Q: What does SG4 give for a (010)-oriented surface of rhombohedral AsCsPb (space group R3m) (19.6 Å film)?
A: The VBM depth below vacuum is 2.61 eV.

Task: estimate the DFT-LDA result for a potassium atom occupying a barium lattice site in hexagonal BaSe$_3$Ta (space group P6$_3$/mmc) (1 in 6) (remark: doubtful: it includes the strain energy of another functional's geometry).
Answer: energy of substitution 1.79 eV

Task: estimate the r2SCAN+rVV10 result for a (001)-oriented surface of tetragonal IrTa (space group I4$_1$/amd) (10.4 Å film).
Answer: N(E) within ~0.2 eV of E$_F$ 0.732 states/eV per atom

Task: estimate the PET-OMAD-S (machine-learned potential) result for monoclinic AlCdCuS$_3$ (space group Cm).
Answer: modulus of rigidity (Hill average) 25.33 GPa, Hill-averaged Young's modulus 68.31 GPa, ν$_{VRH}$ 0.349, longitudinal sound velocity v$_l$ (polycrystalline) 5.135 km s⁻¹, S-wave velocity of the polycrystalline material 2.476 km s⁻¹ and Debye temperature from elastic constants 305.1 K

Task: estimate the DFT-LDA result for tetragonal NiSiY (space group I4$_1$md).
Answer: N(E) within ~0.4 eV of E$_F$ 0.727 states/eV per atom

Task: estimate the TASK result for a (010)-oriented surface of monoclinic Pb$_3$SSe$_2$ (space group P2$_1$/m) (6.4 Å film).
Answer: CBM depth below vacuum 3.09 eV

Q: What does r2SCAN meta-GGA give for a neutral Mg vacancy (site 1 of 5) in CaMg14Zr (space group P4/mmm) (32-atom cell, from the pure elements)?
A: The energy of formation is 1.17 eV.

Q: What does r2SCAN meta-GGA give for triclinic GaInPt$_4$Sn$_6$Sr$_4$ (space group P1)?
A: The N(E) within ~0.4 eV of E$_F$ is 0.336 states/eV per atom.